DFT results

An ordered monolayer of the carboxylic acid C13H23F3O2 (R-COOH → RCOO* + ½ H2, R = 12,12,12-trifluorododecyl) on bare RuAl(110) (3.99 molecules per nm², 1 per cell) was studied in rev-vdW-DF2 (remark: this kind of calculation missed its lab check; r2SCAN+rVV10's magnetism here may be an artefact; such changes were mostly too negative), where its change in work function on coating equals 0.08 eV.
An ordered monolayer of the carboxylic acid C5H10O2 (R-COOH → RCOO* + ½ H2, R = butyl) on bare Cu(110) substrate (areal density 4.46 nm⁻², 2-molecule supercell) was studied in optB88-vdW on rev-vdW-DF2 geometries (remark: this kind of calculation missed its lab check; such changes were mostly too negative; noisy by about 0.05 eV; a thicker slab binds a little more weakly), where its change in work function on coating equals -0.31 eV.
An ordered monolayer of the alcohol C18H38O (R-OH → RO* + ½ H2, R = octadecyl) on bare Pt(111) (3.75 molecules per nm², 1 per cell) was studied in optB88-vdW on rev-vdW-DF2 geometries (remark: this kind of calculation missed its lab check; such changes were mostly too negative; noisy by about 0.05 eV), where its change in work function on coating equals -1.06 eV.
An ordered monolayer of the carboxylic acid C12H22O2 (R-COOH → RCOO* + ½ H2, R = undec-10-enyl) on bare Mo(110) substrate (areal density 4.09 nm⁻², 2-molecule supercell) was studied in BEEF-vdW on rev-vdW-DF2 geometries (remark: this kind of calculation missed its lab check; such changes were mostly too negative; a carboxylate has bent over, and binds through its carbon too), where its change in work function on coating equals -0.36 eV.
An ordered monolayer of the alcohol C8H18O (R-OH → RO* + H*, R = octyl, H* on a surface anion) on uncovered β-Ga2O3 (010) surface (areal density 4.37 nm⁻², 3-molecule supercell) was studied in rev-vdW-DF2 (remark: this kind of calculation missed its lab check; such changes were mostly too negative), where its change in work function on coating (the step in the vacuum level, with no band bending) equals -1.74 eV.
An ordered monolayer of the aminosilane C8H21NSi (O-H* + R-SiMe2(NMe2) → O-SiMe2R* + HNMe2, R = butyl) on α-quartz SiO2(10-10) with 7.6 vicinal silanols per nm² (areal density 2.55 nm⁻², 2-molecule supercell) was studied in r²SCAN+rVV10 on rev-vdW-DF2 geometries (remark: this kind of calculation missed its lab check; such changes were mostly too negative), where its change in work function on coating (the step in the vacuum level, with no band bending) equals -1.10 eV.
An ordered monolayer of the sulfonic acid C18H38O3S (R-SO3H → RSO3* + ½ H2, R = octadecyl) on bare Rh(111) substrate (areal density 4.6 nm⁻², 2-molecule supercell) was studied in rev-vdW-DF2 (remark: this kind of calculation missed its lab check; such changes were mostly too negative), where its change in work function on coating equals -1.39 eV.
Within BEEF-vdW on rev-vdW-DF2 geometries, an ordered monolayer of the amine C4H11N (R-NH2 → RNH2*, R = butyl) on bare Re(0001) substrate (areal density 3.81 nm⁻², 1-molecule supercell) (remark: this kind of calculation missed its lab check; such changes were mostly too negative) is found to have a change in work function on coating of -2.63 eV.
An ordered monolayer of the alkyne C14H26 (R-C≡CH → RCC* + ½ H2, R = dodecyl) on bare Ag(111) substrate (areal density 3.97 nm⁻², 2-molecule supercell) was studied in optB88-vdW on rev-vdW-DF2 geometries (remark: this kind of calculation missed its lab check; such changes were mostly too negative; noisy by about 0.05 eV), where its change in work function on coating equals -1.33 eV.
Within rev-vdW-DF2, an ordered monolayer of the alkyne C14H26 (R-C≡CH → RCC* + ½ H2, R = dodecyl) on adsorbate-free NiAl(110) (areal density 4.33 nm⁻², 1-molecule supercell) (remark: this kind of calculation missed its lab check; such changes were mostly too negative) is found to have a change in work function on coating of -1.38 eV.
An ordered monolayer of the carboxylic acid C7H5F9O2 (R-COOH → RCOO* + H*, R = 1H,1H,2H,2H-perfluorohexyl, H* on a surface anion) on (-111) face of bare monoclinic HfO2 (areal density 2.29 nm⁻², 1-molecule supercell) was studied in optB88-vdW on rev-vdW-DF2 geometries (remark: this kind of calculation missed its lab check; such changes were mostly too negative), where its change in work function on coating (the step in the vacuum level, with no band bending) equals -0.38 eV.
Within BEEF-vdW on rev-vdW-DF2 geometries, an ordered monolayer of the silanetriol C2H8O3Si (O-H* + R-Si(OH)3 → O-Si(OH)2R* + H2O, R = ethyl) on 4H-SiC(0001), with one OH on each top Si atom (3.49 molecules per nm², 2 per cell) (remark: this kind of calculation missed its lab check; on the hexagonally stacked one of this polytype's two terraces; such changes were mostly too negative; the silanes aren't cross-linked; the uncoated slab has two close forms, which differ in work function) is found to have a change in work function on coating (the step in the vacuum level, with no band bending) of 0.53 eV.
An ordered monolayer of the amine C6H7N (R-NH2 → RNH2*, R = phenyl) on adsorbate-free GaN(10-10) (areal density 3.04 nm⁻², 1-molecule supercell) was studied in BEEF-vdW on rev-vdW-DF2 geometries (remark: this kind of calculation missed its lab check; such changes were mostly too negative; protons moved, so the layer isn't quite the equation's product), where its change in work function on coating (the step in the vacuum level, with no band bending) equals -0.99 eV.
An ordered monolayer of the sulfonic acid C18H38O3S (R-SO3H → RSO3* + ½ H2, R = octadecyl) on bare Al(111) (4.84 molecules per nm², 1 per cell) was studied in rev-vdW-DF2 (remark: this kind of calculation missed its lab check; such changes were mostly too negative; a thicker slab binds a little more weakly), where its change in work function on coating equals -1.94 eV.
Within r²SCAN+rVV10 on rev-vdW-DF2 geometries, an ordered monolayer of the thiol C6HF5S (R-SH → RS* + H*, R = pentafluorophenyl, H* on a surface anion) on bare rutile SnO2(110) (areal density 3.11 nm⁻², 2-molecule supercell) (remark: this kind of calculation missed its lab check; sensitive to the slab's thickness; such changes were mostly too negative) is found to have a change in work function on coating (the step in the vacuum level, with no band bending) of -0.18 eV.
Within BEEF-vdW on rev-vdW-DF2 geometries, an ordered monolayer of the phosphonic acid C12H27O3P (R-PO(OH)2 → RPO3* + H2, R = dodecyl) on bare Ni(111) substrate (areal density 3.21 nm⁻², 1-molecule supercell) (remark: this kind of calculation missed its lab check; such changes were mostly too negative) is found to have a change in work function on coating of -0.71 eV.